Computed values

Within DFT-LDA, ScInSeTe2 in R-3m is found to have a density of states within about 0.2 eV of the Fermi energy of 0.211 states/eV per atom.

orthorhombic molybdenum tetraboride in Immm was studied in WC, where its density of states within about 0.2 eV of the Fermi energy equals 0.083 states/eV per atom.

Within DFT (PBEsol), Ta2VWN4 in P3m1 (-1.2% biaxial strain in the (0001) plane) is found to have a density of states within about 0.2 eV of the Fermi energy of 0.240 states/eV per atom, an E_strain of 7.286 meV atom⁻¹ and an average in-plane stress (tensile positive) of -9.755 GPa.

orthorhombic UPb2 in Cmmm was studied in DFT-LDA, where its density of states within about 0.2 eV of the Fermi energy equals 2.390 states/eV per atom, its spin polarization near the Fermi level equals 69.36 % and its maximum atom-resolved spin moment equals 2.317 μ_B.

tetragonal AgNi2VS4 in P-42m (+1% (001) biaxial strain) was studied in r2SCAN meta-GGA, where its density of states within about 0.2 eV of the Fermi energy equals 0.522 states/eV per atom, its spin polarization near the Fermi level equals -94.71 % and its maximum atom-resolved spin moment equals 0.722 μ_B.

Within DFT-LDA, monoclinic Al4Se3S2 in C2/m is found to have a density of states within about 0.2 eV of the Fermi energy of 0.220 states/eV per atom.

Within WC, tetragonal Si5C3 in P-4m2 (remark: doubtful) is found to have a density of states within about 0.2 eV of the Fermi energy of 0.277 states/eV per atom.

Sc2W in I4/mmm (on the lattice of U2W) was studied in HSE06 hybrid DFT, where its density of states within about 0.2 eV of the Fermi energy equals 0.959 states/eV per atom and its mean Fermi velocity ⟨vF⟩ equals 3.201 10⁵ m/s.

BaSr2Zn4 in Immm was studied in HISS, where its density of states within about 0.2 eV of the Fermi energy equals 0.744 states/eV per atom.

Within DFT-LDA, trigonal SnCd2STe2 in P-3m1 is found to have a density of states within about 0.2 eV of the Fermi energy of 0.169 states/eV per atom.

orthorhombic ZrRhPdPt in Pmmm was studied in r2SCAN+SOC, where its density of states within about 0.2 eV of the Fermi energy equals 0.739 states/eV per atom.

orthorhombic Ti2MoGe6 in C222 (+1% biaxial strain in (001), no Poisson relaxation) was studied in r2SCAN+SOC, where its density of states within about 0.2 eV of the Fermi energy equals 0.315 states/eV per atom, its E_strain equals 3.140 meV atom⁻¹ and its average in-plane stress (tensile positive) equals 3.141 GPa.